Calculated properties

aqueous cleavage of the Si-Si bond of SiH(OSiH3)(SiH3)-SiH3 (a cluster model of silicon's native oxide) by acid hydrolysis with H3O⁺, 3 further explicit waters, etchant at 1 mol/L, direct path with no adduct / LC-ωPBE-D3(BJ)/SMD//B3LYP-D4 (remark: this method missed its lab check; the change with temperature is unreliable; probably too high, as the hydronium must stay beside the bond) / log10 of the per-bond transition state theory rate in s⁻¹ at 80 °C in 1 M etchant: -14.4 / log10 of the per-bond transition state theory rate in s⁻¹ at 160 °C in 1 M etchant: -11.3
reaction SiH3N(CH3)2* → N(CH3)2* + SiH3* on Si-terminated tetragonal WSi2(112) precovered with 12.9 O per nm², 1.24 nm² cell / rev-vdW-DF2 (remark: this method missed its lab check on clean surfaces' barriers; the surface itself rearranges; may include a further rebuilding of the surface) / forward barrier Ea,fwd, referenced to the adsorbed reactant: 1.79 eV / transition-state energy relative to the gas-phase reactant: 0.31 eV
SiO2/Si0.75Ge0.25(110) interface with the Si0.75Ge0.25 strained to Si, Si dangling bond (backed by three Si, a centre of the Pb family) near the interface, 0.7 Å into the Si0.75Ge0.25 from interface 2, total charge 0, reaction: Si• + HF → Si-F + H / HSE06 (remark: one path at one site in one model; the released atom ends up bonded, not free; not checked against measurements) / ETS − EIS: 1.01 eV / reverse barrier: 1.19 eV / reaction energy: -0.18 eV
alpha-germanium, vacancy-S pair (V_Ge–S_Ge), at the measured lattice, charge +1, spin 1/2, about Cs symmetry, nucleus: Ge with 4 Ge at 2.44 to 2.47 Å, 4.19 Å from the atom with the most spin, mean of 2 alike / r2SCAN on HSE06 geometries (remark: probably depends on the cell's size; sensitive to the k-mesh) / local spin population from Voronoi analysis: 0.037 electrons
NH2 adsorbed on a clean amorphous Al2O3 surface, coverage 0.90 per nm², intact / HSE06-D3//r2SCAN+rVV10 (remark: not checked against measurements; one small patch, and a learned potential made the glass) / adsorbate binding energy Eb (more negative = stronger binding): -1.57 eV
TiSi2 (Cmcm), Zr on Ti's site, rich limits set by the pure elements or spontaneous vacancies, ignoring other compounds / r2SCAN (remark: not checked against measurements) / dissolution energy of Zr from bulk Zr (Ti-rich): -0.21 eV / dissolution energy of Zr from bulk Zr (Si-rich): -1.62 eV
reaction CHCCH* → CHC* + CH* on the Ni/Si termination of NiSi(111) precovered by O at 13.0 per nm², 1.16 nm² cell / rev-vdW-DF2 (remark: the layer has a lower arrangement that the search missed; the barrier may be too high, as the path starts above the reactants' lowest state; the surface itself rearranges; counts from the reactant's rearranged layer; the top may be too high, as its layer is in a higher form than the reactant's; may include a further rebuilding of the surface) / C–C separation in the transition state of the bond undergoing scission: 1.93 Å / absolute value of the transition-state imaginary frequency, frozen slab: 235 cm^-1 / net adsorbate charge at the transition state from Bader analysis: -3.58 e / ZPE difference between transition state and initial state: -0.10 eV
the gas-phase protolysis Ru(CH3)Cp(CO)2 + HCOOH → Ru(HCOO)Cp(CO)2 + CH4 / ωB97M-V on a saddle from the learned potential OrbMol-v2 (remark: not checked against measurements; DFT didn't confirm this saddle) / electronic energy of the transition state for step 2 of 2 on the singlet pathway relative to the separated reactants: 99.9 kJ/mol
a-InGaZnO4 (6.9 OH/nm²), surface Ga atom (bonded to 3 O, and to N of the adsorbate; 1.1 Å below the adsorbate-free surface's top heavy atom) beside reacted SiH2(NEt2)2 (turned into C8H23N2Si (with H from the slab, on Ga and O)), coverage 0.43 per nm² / PBEsol ΔSCF on r2SCAN+rVV10 geometries (remark: its lab check passed, but had no case like this; one small patch, and a learned potential made the glass; the surface is metastable, as it has a lower form; its calibration, in a metal, may not carry over; other products may be lower) / BE(Ga 2p3/2) relative to E_vac of the surface prior to adsorption (single-line experimental calibration): 1121.95 eV
diffusion of the pair of substitutional Ge and a vacancy on Al sites in bulk CsCl-type IrAl / r2SCAN (remark: not checked against measurements) / migration energy: 2.62 eV
alpha-quartz silica (P3221), Ge-Ga pair (Ge_Si–Ga_Si), charge 0, spin 1/2, about C1 symmetry, nucleus: Si with 4 O at 1.59 to 1.62 Å, 3.52 Å from the atom with the most spin / r2SCAN on HSE06 geometries (remark: HSE06, which gave the structure, may spread the hole too far) / local spin population from Voronoi analysis: -0.001 electrons
Mo on 1L 1T-ZrS2 (one adsorbed atom) / PBEsol (remark: the same calculation in r2SCAN+rVV10 missed its lab check on metal adatoms) / adatom adsorption energy, E_ads = E(slab+atom) − E(slab) − E(atom): -5.114 eV